With ωB97M-V//ωB97X-D3(BJ), we obtain for gaseous HfMe3⁻ (singlet, anion of: trimethylhafnium) a S–T gap E_triplet − E_singlet (without ZPVE) of 0.63 eV.
Calculations on gaseous Ir(Me-amd) (name: (N,N'-dimethylacetamidinato)iridium) with PBE0-D3(BJ)//ωB97X-D3(BJ) yield a S–T gap E_triplet − E_singlet (without ZPVE) of 0.31 eV.
Calculations on gaseous Ru(CO)2(PH3) (name: dicarbonyl(phosphine)ruthenium) with B2GP-PLYP-D3(BJ)//ωB97X-D3(BJ) yield a S–T gap E_triplet − E_singlet (without ZPVE) of 0.65 eV.
With ωB97M-V//ωB97X-D3(BJ), we obtain for gaseous RuO2F2 (name: difluorodioxoruthenium) a S–T gap E_triplet − E_singlet (without ZPVE) of 0.29 eV.